[LAK on r2SCAN geometries] InGaZnO4 in the amorphous state, Zn atom (bonded to 4 O at 1.90 to 2.19 Å), defect-free, melt-quenched sample 2 (remark: such values missed their lab check; a learned potential made the glass): C_Q (e²qQ/h) of ⁶⁷Zn = -32.1 MHz